Simulation summary

monoclinic ZrO2 in P21/c, Ti on Zr's site next to interstitial F, charge -2, spin 1/2, about C1 symmetry, nucleus: Zr with 7 O at 2.03 to 2.33 Å, 3.74 Å from the atom with the most spin | PBEsol on HSE06 geometries (remark: hardly checked against measurements for such a metal; the isotropic part is numerically unsure by about 3 MHz; the isotropic part lacks core polarization) | a_iso(⁹¹Zr) -6.00 MHz
HfZrO4 in Pc, W on Hf's site next to a vacancy of O, polar orthorhombic phase, Hf and Zr in alternate (001) planes, charge -1, spin 1/2, on the O site with 1 Hf and 2 Zr at a mean 2.11 Å, about C1 symmetry, nucleus: Zr with 6 O at 2.02 to 2.27 Å, 3.1 Å from the atom with the most spin | r²SCAN on HSE06 geometries (remark: hardly checked against measurements for such a metal; this charge is never the stable one; the ground state is unsure; the isotropic part is numerically unsure by about 3 MHz; the isotropic part lacks core polarization; in a test radical the isotropic part was over 25% off the all-electron value) | a_iso(⁹¹Zr) 3.06 MHz